Computed values

Q: What does r2SCAN meta-GGA give for Cd2SnGeAs4 (Ama2)?
A: The DOS within ~0.4 eV of EF is 0.185 states/eV per atom.

Q: What does DFT (PBEsol) give for Sc4Co2Sn5 (No. 12) (cell parameters taken from Y4Co2Sn5)?
A: The DOS within ~0.4 eV of EF is 0.712 states/eV per atom.